Calculated properties

When Co4Pd [R-3m] is calculated with HSE06 hybrid DFT (remark: doubtful: the cells may be in different spin or electronic states, so their differences needn't come from the stated change), the magnetic moment per atom is 1.65 μB/atom.

When Sb substituting for Hf in Hf2S [P63/mmc] (1 in 16) is calculated with AM05 (remark: doubtful: it includes the strain energy of another functional's geometry), the substitutional energy is 1.41 eV.

When the (11-20) surface of CuCoS2 [R-3m] (14.9 Å film) is calculated with r2SCAN meta-GGA, the calculated Eg is 0.35 eV.

We ran PET-MAD-S 1.6+D3(BJ) (machine-learned potential) on ordered Hf0.5Ti0.5S2 [C2/m] and found that its minimum optical phonon frequency ω_min at the Γ point (imaginary modes negative) is 75.16 cm⁻¹.

We ran LAK on InPd2La2 [P4/mbm] and found that its electronic DOS in a window of about ±0.4 eV centered on the Fermi energy is 0.606 states/eV per atom.

When ordered SnGe1.5Si0.5N4 [R3m] is calculated with r2SCAN meta-GGA, the lattice parameter along the a axis is 5.946 Å and the lattice constant c is 14.74 Å.

We ran r2SCAN+D3(BJ) on Al2MgSe4 [R-3m] and found that its effective mass of electrons is 0.21 m0.

We ran HSE06 hybrid DFT on Se_P (site 4 of 5) in Al2In4P5Sb [P1] (1 in every 10 substituted) and found that its calculated max. energy gap near EF is 0.922 eV and its calculated energy separation between the highest filled and lowest empty states is 0.000 eV.

When a (110) film of AgIn5 (about 9 Å thick) is calculated with GGA-PBEsol (remark: doubtful), the electronic DOS in a window of about ±0.2 eV centered on the Fermi energy is 0.447 states/eV per atom.

When Pb_Al in AlRh5 [Cmmm] (1 in every 6 substituted) is calculated with r2SCAN meta-GGA, the electronic DOS in a window of about ±0.4 eV centered on the Fermi energy is 1.089 states/eV per atom.

We ran r2SCAN meta-GGA on Bi3Pd8P [Cm] (remark: doubtful: the cell and its end members may not have kept one structure) and found that its Pd2P–Pd2Bi mixing energy (Cmc21 endmembers as reference) is -12.43 meV atom⁻¹.

When Ga7P2As2Sb3 [P1] is calculated with r2SCAN meta-GGA, the lattice parameter along the a axis is 4.108 Å, the b-axis length is 5.766 Å and the lattice constant c is 14.86 Å.